{"formula": "a 4-atom Pt cluster on TiN(111), with a full layer of NH in the places of the next N", "case": "lowest form found, unreacted with the surface", "xc": "r²SCAN+rVV10", "remark": "this method missed its lab check; rests on an intact structure that is metastable against reacting with the surface; an idealized termination", "energy gain per atom on clustering of isolated adatoms (positive if clustering is favourable) [eV]": 1.43, "E_detach (one atom to an isolated adatom) [eV]": 1.91, "energy per metal atom referenced to the bulk phase of the metal [eV]": 2.47, "Eb = (E_slab + n E_atom − E_cluster/slab)/n [eV]": 3.64, "energy required to break up into separate 2- and 2-atom clusters on the surface [eV]": 2.50}